Calculations on a (100)-oriented surface of U$_{2}$Mo$_{3}$Si$_{4}$ (uranium molybdenum silicide) (space group P2$_{1}$/c) (Si termination above U) with r²SCAN yield a scalar surface stress ½ Tr f (positive if tensile) of 2.7 N/m. Calculations on a (101)-oriented surface of Ca-Pd-Ag compound Ca$_{2}$Pd$_{2}$Ag (space group Immm) (half a plane of Ag termination above Ca) with r²SCAN yield a scalar surface stress ½ Tr f (positive if tensile) of 1.3 N/m. Calculations on a (001)-oriented surface of ScFeSi (scandium iron silicide) (space group Pnma) (half a plane of Si termination above half a plane of Fe, half a plane of Fe, half a plane of Si and Sc) with r²SCAN yield a scalar surface stress ½ Tr f (positive if tensile) of 0.4 N/m. Calculations on a (10-10)-oriented surface of Ca-La-Cu compound Ca$_{2}$LaCu$_{6}$ (space group P6/mmm) (CaCu$_{2}$ termination above LaCu$_{2}$) with r²SCAN yield a scalar surface stress ½ Tr f (positive if tensile) of 0.1 N/m. With r²SCAN, we obtain for a (101)-oriented surface of ytterbium dicarbide (YbC$_{2}$) (space group I4/mmm) (half a plane of Yb termination above C) a scalar surface stress ½ Tr f (positive if tensile) of -0.2 N/m. With r²SCAN, we obtain for the (001) surface of BaMn2Sn2 (space group I4/mmm) (ending in half a plane of Ba over Sn) a scalar surface stress ½ Tr f (positive if tensile) of 0.2 N/m. Calculations on the (001) surface of BaBi6O4(PO4)4 (space group P-1) (ending in Bi over O) with r²SCAN yield a scalar surface stress ½ Tr f (positive if tensile) of 0.0 N/m. Calculations on a (001)-oriented surface of HgIn$_{2}$Te$_{2}$ (mercury indium telluride) (space group P2$_{1}$/m) (Hg termination above InTe) with r²SCAN+rVV10 yield a scalar surface stress ½ Tr f (positive if tensile) of 0.5 N/m. With r²SCAN, we obtain for an α-dizirconium oxide phosphate(001) slab (space group C2/m) (ZrO$_{3}$ termination above OP) a scalar surface stress ½ Tr f (positive if tensile) of 0.8 N/m. With r²SCAN+rVV10, we obtain for a (010)-oriented surface of Ba$_{3}$Mg$_{2}$As$_{4}$ (barium magnesium arsenide) (space group C2/m) (Ba$_{3}$Mg$_{2}$As$_{4}$ termination above Ba$_{3}$Mg$_{2}$As$_{4}$) a scalar surface stress ½ Tr f (positive if tensile) of 0.2 N/m. With r²SCAN, we obtain for the (100) surface of Sc3FeSi3 (space group C2/m) (ending in half a plane of Sc over half a plane of Si, half a plane of Si, half a plane of ScFe, half a plane of ScFe, half a plane of Si, Si, Sc, half a plane of Si, half a plane of Sc and Sc) a scalar surface stress ½ Tr f (positive if tensile) of 0.5 N/m. With r²SCAN, we obtain for a (101)-oriented surface of bismuth oxysulphide (Bi$_{2}$O$_{2}$S) (space group I4/mmm) (Bi termination above O) a scalar surface stress ½ Tr f (positive if tensile) of 0.9 N/m. Calculations on a C$_{8}$H$_{8}$DyNO$_{9}$(110) slab (space group P-1) (O termination above 3 H) with r²SCAN+rVV10 (remark: 4f levels left out) yield a scalar surface stress ½ Tr f (positive if tensile) of 0.3 N/m. With r²SCAN, we obtain for a (103)-oriented surface of YPd$_{2}$Ge$_{2}$ (yttrium palladium germanide) (space group I4/mmm) (Pd termination above Ge) a scalar surface stress ½ Tr f (positive if tensile) of 1.5 N/m. Calculations on a fcc copper(111) slab (Cu termination above Cu) with r²SCAN yield a scalar surface stress ½ Tr f (positive if tensile) of 2.0 N/m. Calculations on a (100)-oriented surface of Zr$_{2}$NiP (zirconium nickel phosphide) (space group P2$_{1}$/m) (P termination above Zr) with r²SCAN yield a scalar surface stress ½ Tr f (positive if tensile) of 0.0 N/m. With r²SCAN+rVV10, we obtain for a (010)-oriented surface of Cs$_{3}$HgCl$_{5}$ (cesium mercury chloride) (space group Pnma) (Cs termination above Cl) a scalar surface stress ½ Tr f (positive if tensile) of -0.1 N/m. Calculations on the (110) surface of C6H12Cl2GeSe2 (space group Cmc21) (ending in Cl over Cl, Ge, H, CH2, 2 H, H, C, CSe and H) with r²SCAN+rVV10 yield a scalar surface stress ½ Tr f (positive if tensile) of 0.0 N/m. Calculations on a (101)-oriented surface of Sm-Pt-Sn compound SmPtSn (space group Pnma) (Sm$_{2}$Pt termination above Sn) with r²SCAN yield a scalar surface stress ½ Tr f (positive if tensile) of 0.1 N/m. With r²SCAN, we obtain for a (110)-oriented surface of Ca-Pt-Au compound CaPt$_{4}$Au (space group F-43m) (half a plane of Pt termination above CaPt$_{2}$Au) a scalar surface stress ½ Tr f (positive if tensile) of 1.0 N/m. Calculations on a L12 InPt$_{3}$(110) slab (half a plane of PtIn termination above 2 Pt) with r²SCAN yield a scalar surface stress ½ Tr f (positive if tensile) of 1.8 N/m. Calculations on the (102) surface of MgZn3Te4 (space group I-42m) (ending in MgZn3Te4 over MgZn3Te4) with r²SCAN+rVV10 yield a scalar surface stress ½ Tr f (positive if tensile) of 0.3 N/m. Calculations on a (21-34)-oriented surface of KTlO$_{2}$ (potassium thallium oxide) (space group R-3m) (KTlO$_{2}$ termination above KTlO$_{2}$) with r²SCAN yield a scalar surface stress ½ Tr f (positive if tensile) of 1.2 N/m. With r²SCAN, we obtain for a (112)-oriented surface of U-Co-Ga compound UCoGa$_{5}$ (space group P4/mmm) (2 Ga termination above UCoGa) a scalar surface stress ½ Tr f (positive if tensile) of 1.2 N/m.